clean W(110) vs. AlN(0001) with 75% of the top-layer Al atoms capped by NH2 and the other 25% by NH3, initial uptake of tetrakis(dimethylamido)hafnium after the inhibitor (dimethylamino)trimethylsilane (100 Pa; a full layer wherever it stays), precursor partial pressure 10 Pa by transition-state theory on optB88-vdW//r²SCAN+rVV10 (no better than guessing on published processes) (remark: r2SCAN+rVV10 missed its lab check on sticking probabilities; first steps on ideal surfaces, not a film's selectivity; this approach missed its lab check on selectivity; uptake on W(110) may be too high) -> decadic logarithm of the uptake rate ratio r(W(110))/r(AlN) at 150 °C -3.9, decadic logarithm of the uptake rate ratio r(W(110))/r(AlN) at 250 °C -3.7, decadic logarithm of the uptake rate ratio r(W(110))/r(AlN) at 350 °C -3.4